Computed values

InGaPAs (Cm, no. 8) was studied in DFT-PBE (remark: doubtful: it includes the strain energy of another functional's geometry), where its ΔE<sub>f</sub> equals -0.26 eV/atom.

cubic zirconium carbide was studied in DFT-PBE, where its incompressibility equals 230 GPa. Experiment gives ZrC (Fm-3m) a bulk modulus of 227.9 GPa (NaCl type).